EuMg2As2 (P-3m1), -1.5% isotropic strain within the (0001) plane by LDA -> magnetic moment 1.39 μB/atom
GaNi2Mn (P4/mmm) by r2SCAN+rVV10 -> magnetic moment 1.18 μB/atom [expt.: GaNi2Mn (phase not stated): saturation moment per atom = 1.04 μB (ground-state moment)]
Pd2PtFe3 (Cmmm) by LDA -> magnetic moment 1.58 μB/atom
Ni2AlCu3 (P3m1), in the unit cell of Ru3AlNi2 by HISS -> magnetic moment 0.24 μB/atom
BiCrO4 (C2/c) by mBEEF -> magnetic moment 0.17 μB/atom
Ga3InCo2Fe (C2/m) by HISS -> magnetic moment 0.83 μB/atom
RuFe2LaSr2O9 (P-3m1) by r2SCAN+rVV10 -> magnetic moment 0.75 μB/atom
Fe2CaSi2 (I4/mmm), uniaxial ε_[100] = +2%, ε_⊥ = 0 by TPSS -> magnetic moment 0.64 μB/atom
L12-ordered PtFe3 by r2SCAN+SOC -> magnetic moment 2.33 μB/atom [expt.: saturation moment per atom = 2.2 μB (Cu3Au (L1_2) type, ordered, extrapolated to 0 K, magnetization)]
NiFe2Mn (I4/mmm) by HSE12s -> magnetic moment 2.87 μB/atom
GaTiSc2O (P4/mmm) by TM -> magnetic moment 0.10 μB/atom
GaNi2Pd (P4/mmm), -1.6% isotropic strain within the (110) plane by PBEsol -> magnetic moment 0.17 μB/atom
VSe (P63/mmc), -2.4% biaxial strain in the (0001) plane, other dimensions held by PBEsol (remark: not the ground state) -> magnetic moment 0.85 μB/atom
CoAuAg2O4 (Pm) by mBEEF -> magnetic moment 0.00 μB/atom
EuInAlGe2 (P3m1) by rVV10+U+SOC -> magnetic moment 1.39 μB/atom
CeBr2I (Cmcm), in the unit cell of AcBr2I by PBEsol -> magnetic moment 0.25 μB/atom